First-principles data

Task: estimate the ωB97M-V/SMD//B3LYP-D4 with 12 explicit outer waters result for the [Zn(C2H4NO2)2(H2O)2] species in an aqueous medium (octahedral, singlet, ligand bound by 2 amine N and 2 carboxyl O; ligand, in any protonation state: glycinate).
Answer: Σq_IAO(outer H2O) -0.13 e

Task: estimate the ωB97M-V/SMD//B3LYP-D4 with 12 explicit outer waters result for aqueous [BaCl(H2O)7]⁺ (dodecahedral, singlet) (remark: a structure keeps a stray imaginary mode).
Answer: Σq_IAO(outer H2O) 0.30 e

Task: estimate the ωB97M-V/SMD//B3LYP-D4 with 12 explicit outer waters result for aqueous [Ru(C3H10N2)(H2O)4]³⁺ (octahedral, doublet, ligand bound by 2 amine N; ligand, in any protonation state: 1,3-diaminopropane).
Answer: Σq_IAO(outer H2O) 0.73 e

Task: estimate the ωB97M-V/SMD//B3LYP-D4 with 12 explicit outer waters result for the aqueous species Pt(NH3)4²⁺ (square-planar configuration, multiplicity 1).
Answer: Σq_IAO(outer H2O) 0.26 e

Task: estimate the ωB97M-V/SMD//B3LYP-D4 with 12 explicit outer waters result for the [CdF2(H2O)4] species in an aqueous medium (octahedral coordination, spin singlet).
Answer: Σq_IAO(outer H2O) 0.00 e

Q: What does ωB97M-V/SMD//B3LYP-D4 with 12 explicit outer waters give for aqueous [TiO(H3SiO4)2(H2O)2] (square pyramidal, singlet, ligand bound by 2 O, protonated at O ×6; ligand, in any protonation state: silicate)?
A: The Σq_IAO(outer H2O) is 0.30 e.

Q: What does ωB97M-V/SMD//B3LYP-D4 with 12 explicit outer waters give for the aqueous species Co(C6H5N3)(H2O)5²⁺ (octahedral, quartet, ligand bound by 1 ring N, protonated at ring N; ligand, in any protonation state: benzotriazole)?
A: The Σq_IAO(outer H2O) is 0.54 e.

Q: What does ωB97M-V/SMD//B3LYP-D4 with 12 explicit outer waters give for aqueous [SnCl5(H2O)]⁻ (octahedral, singlet)?
A: The Σq_IAO(outer H2O) is 0.05 e.

Task: estimate the ωB97M-V/SMD//B3LYP-D4 with 12 explicit outer waters result for [TiO(C2H3O2)(H2O)4]+ (solvent: water) (pentagonal bipyramidal, singlet, ligand bound by 2 carboxyl O; ligand, in any protonation state: acetate).
Answer: Σq_IAO(outer H2O) 0.41 e

Q: What does ωB97M-V/SMD//B3LYP-D4 with 12 explicit outer waters give for [Fe(C2H4O7P2)(H2O)4]2- in aqueous media (octahedral, quintet, ligand bound by 2 phosphoryl O, protonated at alcohol O; ligand, in any protonation state: 1-hydroxyethane-1,1-diphosphonate)?
A: The Σq_IAO(outer H2O) is -0.54 e.

Q: What does ωB97M-V/SMD//B3LYP-D4 with 12 explicit outer waters give for the [Sn(C5H7O2)(OH)3(H2O)] species in an aqueous medium (octahedral, singlet, ligand bound by 2 carbonyl O; ligand, in any protonation state: acetylacetonate)?
A: The Σq_IAO(outer H2O) is -0.04 e.

Q: What does ωB97M-V/SMD//B3LYP-D4 with 12 explicit outer waters give for the [Pd(C3H2O4)(H2O)2] species in an aqueous medium (square planar, singlet, ligand bound by 2 carboxyl O; ligand, in any protonation state: malonate)?
A: The Σq_IAO(outer H2O) is 0.07 e.

Task: estimate the ωB97M-V/SMD//B3LYP-D4 with 12 explicit outer waters result for [Co(P2O7)(H2O)4]2- in aqueous media (octahedral, quartet, ligand bound by 2 phosphoryl O; ligand, in any protonation state: pyrophosphate).
Answer: Σq_IAO(outer H2O) -0.47 e

Q: What does ωB97M-V/SMD//B3LYP-D4 with 12 explicit outer waters give for aqueous [Ru(C2H6O7P2)(H2O)4]⁺ (octahedral, doublet, ligand bound by 2 phosphoryl O, protonated at alcohol O and phosphoryl O ×2; ligand, in any protonation state: 1-hydroxyethane-1,1-diphosphonate)?
A: The Σq_IAO(outer H2O) is 0.60 e.

Task: estimate the ωB97M-V/SMD//B3LYP-D4 with 12 explicit outer waters result for the [Zn(NO3)(OH)(H2O)3] species in an aqueous medium (square pyramidal, singlet, ligand bound by 1 O; ligand, in any protonation state: nitrate).
Answer: Σq_IAO(outer H2O) 0.12 e

Task: estimate the ωB97M-V/SMD//B3LYP-D4 with 12 explicit outer waters result for aqueous [CuF3(OH)(H2O)]²⁻ (square pyramidal, doublet).
Answer: Σq_IAO(outer H2O) -0.66 e